First-principles data

Calculations on RbNb(BO3)2 (R-3m, No. 166) with HSE06 yield a calculated lowest direct bandgap of 3.80 eV.

Calculations on cesium nitrite (Imm2, No. 44) with HSE06 yield a calculated lowest direct bandgap of 4.52 eV.

Calculations on YCuTe2 (P3m1) with HSE06 yield a calculated lowest direct bandgap of 2.13 eV.

Calculations on TlBiO3 (R3c, No. 161) with HSE06 yield a calculated lowest direct bandgap of 2.76 eV.

With HSE06, we obtain for Li2OsO5 (R32, No. 155) a calculated lowest direct bandgap of 3.29 eV.

Calculations on scandium oxysulfide (P-3m1, No. 164) with HSE06 yield a calculated lowest direct bandgap of 3.93 eV.

With r²SCAN+rVV10, we obtain for Zn(OH)2·H2O (P2_1/m, No. 11) a calculated lowest direct bandgap of 2.90 eV.

Calculations on HfSeS (P21/m) with HSE06 yield a calculated lowest direct bandgap of 1.61 eV.

Calculations on Mg3Co2O6 (C2/m, No. 12) with HSE06 yield a calculated lowest direct bandgap of 4.01 eV.

Calculations on TiBrCl (P-3m1) with HSE06+D3 yield a calculated lowest direct bandgap of 1.71 eV, a mass per unit volume of 4.13 g cm⁻³ and a decomposition energy ΔEd (compound minus competing phases) of 100 meV/atom.

Calculations on calcium amide (I-42d, No. 122) with HSE06 yield a calculated lowest direct bandgap of 4.00 eV.

With HSE06, we obtain for NiHfF8 (C2/m) a calculated lowest direct bandgap of 2.46 eV.